Calculations on the unimolecular gas-phase decomposition of GeH2(CO) to GeH2 + CO with PBE0-D3(BJ)//ωB97X-D3(BJ) (remark: not checked against measurements) yield a bond dissociation energy at 0 K of 0.92 eV.
With r2SCAN-D4//ωB97X-D3(BJ), we obtain for the gas-phase dissociation OsMe3 → OsMe2 + CH3 (remark: not checked against measurements) a bond dissociation energy at 0 K of 2.59 eV.
With B2GP-PLYP-D3(BJ)//ωB97X-D3(BJ), we obtain for the unimolecular decomposition of MoO(OH)2(g) to Mo(OH)2(g) and O(g) (remark: not checked against measurements; a ground state's spin is unsure) a bond dissociation energy at 0 K of 6.90 eV.
Calculations on the gas-phase dissociation ScHEt2 → ScHEt + C2H5 with ωB97M-V//ωB97X-D3(BJ) (remark: not checked against measurements) yield a bond dissociation energy at 0 K of 2.86 eV.
With r2SCAN-D4//ωB97X-D3(BJ), we obtain for the gas-phase dissociation Mn(iPr-amd) → Mn + iPr-amd (iPr-amd: N,N'-diisopropylacetamidinato) (remark: not checked against measurements) a bond dissociation energy at 0 K of 3.15 eV.
With r2SCAN-D4//ωB97X-D3(BJ), we obtain for the unimolecular gas-phase decomposition of SiH2(PH3) to SiH2 + PH3 (remark: not checked against measurements) a bond dissociation energy at 0 K of 1.25 eV.
With r2SCAN-D4//ωB97X-D3(BJ), we obtain for the unimolecular decomposition of ZrCl3Br(g) to ZrCl2Br(g) and Cl(g) (remark: not checked against measurements) a bond dissociation energy at 0 K of 4.94 eV.
Calculations on the gas-phase dissociation InH2Me → InHMe + H with B2GP-PLYP-D3(BJ)//ωB97X-D3(BJ) (remark: not checked against measurements) yield a bond dissociation energy at 0 K of 2.93 eV.
Calculations on the gas-phase dissociation Mo(CO)3(PMe3) → Mo(CO)3 + PMe3 with ωB97M-V//ωB97X-D3(BJ) (remark: not checked against measurements) yield a bond dissociation energy at 0 K of 1.71 eV.
With ωB97M-V//ωB97X-D3(BJ), we obtain for the gas-phase dissociation ZnHPh → ZnH + Ph (remark: not checked against measurements) a bond dissociation energy at 0 K of 3.53 eV.
With CCSD(T)//ωB97X-D3(BJ), we obtain for the unimolecular gas-phase decomposition of SnF2(OH) to SnF2 + OH (remark: not checked against measurements) a bond dissociation energy at 0 K of 1.58 eV.
With B2GP-PLYP-D3(BJ)//ωB97X-D3(BJ), we obtain for the gas-phase dissociation Si(NMe2)2(OH) → Si(NMe2)(OH) + NMe2 (remark: not checked against measurements) a bond dissociation energy at 0 K of 1.88 eV.
With B2GP-PLYP-D3(BJ)//ωB97X-D3(BJ), we obtain for the unimolecular decomposition of CH2FCHF2(g) to CHF2CH2(g) and F(g) (parent molecule: 1,1,2-trifluoroethane) (remark: not checked against measurements) a bond dissociation energy at 0 K of 4.65 eV.
With CCSD(T)//ωB97X-D3(BJ), we obtain for the unimolecular decomposition of IrHF2(g) to IrF2(g) and H(g) (remark: not checked against measurements) a bond dissociation energy at 0 K of 2.83 eV.
Calculations on the unimolecular decomposition of InBr3(g) to InBr2(g) and Br(g) with PBE0-D3(BJ)//ωB97X-D3(BJ) (remark: not checked against measurements) yield a bond dissociation energy at 0 K of 3.10 eV.
Calculations on the gas-phase dissociation BH3(NMe3) → BH2(NMe3) + H with CCSD(T)//ωB97X-D3(BJ) (remark: not checked against measurements) yield a bond dissociation energy at 0 K of 4.34 eV.